Ti$_{3}$MoN$_{2}$ in C222$_{1}$, No. 20 by PET-OMat-S (machine-learned potential) => ΔE$_{f}$ -1.11 eV atom⁻¹
LuAP (LuAlO$_{3}$) in R32, No. 155 by r2SCAN (remark: doubtful: it includes the strain energy of another functional's geometry) => ΔE$_{f}$ -3.56 eV atom⁻¹
Fe5Ni3 in Cmmm by LAK (remark: doubtful: it includes the strain energy of another functional's geometry) => ΔE$_{f}$ -0.03 eV atom⁻¹
Hg₃SSeTe in Imm2, #44 by optB88-vdW (remark: doubtful: it includes the strain energy of another functional's geometry) => ΔE$_{f}$ -0.27 eV atom⁻¹
Pt2Co2GeSi3 in Pm by PET-OMat-S (machine-learned potential) => ΔE$_{f}$ -0.54 eV atom⁻¹
SrPdO$_{2}$ in P4/mmm, No. 123 by PBE => ΔE$_{f}$ -1.57 eV atom⁻¹
La3Ta2N3O4 in I-4m2 by r2SCAN => ΔE$_{f}$ -2.55 eV atom⁻¹
ZrGeO4 in P-4m2 by PBE (remark: doubtful: it includes the strain energy of another functional's geometry) => ΔE$_{f}$ -2.28 eV atom⁻¹
Bi$_{2}$AsTe$_{3}$ in P$\bar{3}$m1, No. 164 by PBEsol => ΔE$_{f}$ -0.01 eV atom⁻¹
dicobalt phosphide (Co$_{2}$P) in Fm$\bar{3}$m, No. 225 by LDA => ΔE$_{f}$ -0.69 eV atom⁻¹ [experiment: Co2P (Pnma): formation enthalpy -45 kcal/mol (298 K)]
Ti$_{3}$NbCo$_{8}$ in R3m, No. 160 by SevenNet-l3i5 (machine-learned potential) => ΔE$_{f}$ -0.32 eV atom⁻¹
bixbyite aluminum oxide by PBE => ΔE$_{f}$ -2.95 eV atom⁻¹ [experiment: Al2O3 (α, R-3c): formation enthalpy -1669.8 kJ/mol (298 K)]
GaAlP$_{2}$ in Cm, No. 8, ordered, space group Cm, 56% unlike pairs by MACE-MPA-0+D3(BJ) (machine-learned potential) => ΔE$_{f}$ -0.49 eV atom⁻¹
GeSi2C3 in P3m1 by rVV10 (remark: doubtful: it includes the strain energy of another functional's geometry) => ΔE$_{f}$ 0.01 eV atom⁻¹
Hf$_{3}$ZrO$_{8}$ in I$\bar{4}$2m, No. 121 by RPBE (remark: doubtful: it includes the strain energy of another functional's geometry) => ΔE$_{f}$ -3.21 eV atom⁻¹
NbSiC$_{2}$ in P$\bar{4}$m2, No. 115 by PBEsol => ΔE$_{f}$ 0.25 eV atom⁻¹